Computed values

Q: What does PBEsol give for Ni8Cu3 (C2/m)?
A: The unit-cell edge length a is 7.798 Å, the lattice constant b is 3.489 Å, the lattice constant c is 8.895 Å, the calculated density is 9.390 g/cm^3, the average nearest-neighbor distance ⟨d$_{NN}$⟩ is 2.442 Å and the angle between the a and c axes of the conventional cell is 105.2 °.

Task: estimate the MACE-MPA-0 (machine-learned potential) result for a neutral Pt-on-S antisite (site 2 of 8) in PtTiNb2S8 (P3m1) (36-atom cell, from the pure elements) (remark: doubtful: it includes the strain energy of another functional's geometry).
Answer: formation enthalpy 1.63 eV

Q: What does r2SCAN give for an oxygen dopant on a boron site in Ru$_{7}$B$_{3}$ (P6$_{3}$mc, No. 186) (1 of 12 replaced)?
A: The density of states within about 0.4 eV of the Fermi energy is 0.813 states/eV per atom.

Q: What does HISS give for the (10-10) surface of InBiO2 (P63/mmc) (8.7 Å film) (remark: doubtful: the k-mesh, or the interpolation on it, may be too coarse)?
A: The vacuum work function is 4.31 eV.

Task: estimate the MACE-MPA-0 (machine-learned potential) result for Rb2Li2Zn2TeS3 (C2).
Answer: E$_{form}$ -1.05 eV per atom

Task: estimate the HSE06+D3 result for BiS$_{2}$ (bismuth disulfide) (C2/m, No. 12).
Answer: atomic volume 24.1 Å3/atom

Task: estimate the PBEsol result for a lead dopant on a bismuth site in Y$_{4}$GeBiSe$_{2}$ (P2/m, No. 10) (1 of 4 replaced).
Answer: substitutional energy 0.82 eV

Q: What does r²SCAN+SOC give for a Zr$_{4}$C$_{2}$SbS(11$\bar{2}$0) slab (P$\bar{6}$m2, No. 187) (8.5 Å thick film)?
A: The vacuum work function is 3.60 eV.

Q: What does r²SCAN-L give for a neutral titanium-on-germanium antisite in TiVGe (I4/mmm, No. 139) (30-atom simulation cell, with respect to the elemental phases) (remark: doubtful: it includes the strain energy of another functional's geometry)?
A: The formation enthalpy is 3.38 eV.

Task: estimate the PET-OMat-S (machine-learned potential) result for a lithium dopant on a platinum site in L10 NiPt (1 of 16 replaced).
Answer: substitutional energy -0.35 eV

Task: estimate the HSE06 result for Si substituting for P (next to 1 Al and 3 Ga) in Ga6AlP2As5 (Cm) (1 in 6).
Answer: calculated largest energy gap near the Fermi level 1.783 eV and calculated electronic gap between occupied and empty levels 0.000 eV

Task: estimate the HSE06 result for ordered Cs$_{0.5}$Rb$_{1.5}$K$_{0.5}$Na$_{0.5}$As (P3m1, No. 156).
Answer: E$_{form}$ -0.34 eV per atom